DFT results

Nb6SnSb (space group Pm-3, #200) was studied in PBEsol, where its electrical resistivity due to phonon scattering at room temperature along the least resistive direction equals 140.57 μΩ·cm, its maximum-to-minimum directional resistivity ratio equals 1.00 and its resistivity of a square wire of width 8 nm at room temperature equals 154.7 μΩ·cm.
chalcopyrite CdGeP2 (space group I-42d) (gap: HSE06, wavelength: 589, thickness: 500) was studied in r2SCAN with independent particles and HSE06's gap, where absorption reaches 1 per μm, where its E(α = 1 μm⁻¹) equals 1.88 eV.
Within r2SCAN, RuOsSi2 (space group Fm-3m, #225) is found to have an enthalpy of formation of -0.50 eV/atom.
Within r2SCAN+rVV10, LiBaAs (space group P-6m2, #187) is found to have a mean atomic volume of 26.8 A^3/atom.